Computed values

DFT-r2SCAN run on Co5Zn2GeB2 (P4/mbm) finished: electrons per atom (filled shells, Co 3d) = 8.0, band centre from the Fermi level (filled shells, Co 3d) = -2.00 eV, electrons per atom (filled shells, Zn 3d) = 10, band centre from the Fermi level (filled shells, Zn 3d) = -7.41 eV, electrons per atom (filled shells, Ge 4s) = 1.4, band centre from the Fermi level (filled shells, Ge 4s) = -10.10 eV
DFT-r2SCAN run on TaCoPd2 (Amm2) finished: electrons per atom (filled shells, Ta 5d) = 3.9, band centre from the Fermi level (filled shells, Ta 5d) = -3.32 eV, electrons per atom (filled shells, Co 3d) = 7.8, band centre from the Fermi level (filled shells, Co 3d) = -2.25 eV, electrons per atom (filled shells, Pd 4d) = 9.2, band centre from the Fermi level (filled shells, Pd 4d) = -4.23 eV
DFT-r2SCAN run on MnRuBe4 (F-43m) finished: electrons per atom (filled shells, Mn 3d) = 5.5, band centre from the Fermi level (filled shells, Mn 3d) = -2.73 eV, electrons per atom (filled shells, Ru 4d) = 7.3, band centre from the Fermi level (filled shells, Ru 4d) = -2.65 eV
r2SCAN+rVV10 run on La2SbN (P4/nmm) finished: electrons per atom (filled shells, Sb 5p) = 3.9, band centre from the Fermi level (filled shells, Sb 5p) = -1.47 eV, electrons per atom (filled shells, N 2p) = 3.9, band centre from the Fermi level (filled shells, N 2p) = -2.38 eV
r2SCAN+rVV10 run on antifluorite rubidium sulphide finished: electrons per atom (filled shells, Rb 4p) = 6.0, band centre from the valence band top (filled shells, Rb 4p) = -10.64 eV, electrons per atom (filled shells, S 3p) = 5.4, band centre from the valence band top (filled shells, S 3p) = -0.28 eV
DFT-r2SCAN run on La2NSe (R-3m) finished: electrons per atom (filled shells, Se 4p) = 4.5, band centre from the Fermi level (filled shells, Se 4p) = -3.79 eV
DFT-r2SCAN run on LuBiO3 (Pnma) finished: electrons per atom (filled shells, Lu 5d) = 1.2, band centre from the valence band top (filled shells, Lu 5d) = -3.36 eV, electrons per atom (filled shells, Lu 4f) = 14, band centre from the valence band top (filled shells, Lu 4f) = -2.28 eV, electrons per atom (filled shells, Bi 6s) = 1.7, band centre from the valence band top (filled shells, Bi 6s) = -8.13 eV
r2SCAN+U run on Hg2CdMnO6 (P-1) finished: electrons per atom (filled shells, O 2p) = 4.9, band centre from the valence band top (filled shells, O 2p) = -3.36 eV
r2SCAN+rVV10 run on Ca3SbTe (Cmce) finished: electrons per atom (filled shells, Te 5p) = 5.4, band centre from the valence band top (filled shells, Te 5p) = -3.84 eV
DFT-r2SCAN run on TlCmW2O8 (C2/c) finished: electrons per atom (filled shells, Cm 5f) = 7.1, band centre from the valence band top (filled shells, Cm 5f) = -0.45 eV, electrons per atom (filled shells, W 5d) = 3.1, band centre from the valence band top (filled shells, W 5d) = -4.40 eV, electrons per atom (filled shells, O 2p) = 4.8, band centre from the valence band top (filled shells, O 2p) = -2.71 eV
DFT-r2SCAN run on Ca3Ni2P3 (Cmcm) finished: electrons per atom (filled shells, Ni 3d) = 9.0, band centre from the Fermi level (filled shells, Ni 3d) = -1.75 eV, electrons per atom (filled shells, P 3p) = 4.3, band centre from the Fermi level (filled shells, P 3p) = -3.42 eV
DFT-r2SCAN run on Cu2Al5 (C2/c) finished: electrons per atom (filled shells, Cu 3d) = 9.7, band centre from the Fermi level (filled shells, Cu 3d) = -4.75 eV, electrons per atom (filled shells, Al 3p) = 2.2, band centre from the Fermi level (filled shells, Al 3p) = -4.38 eV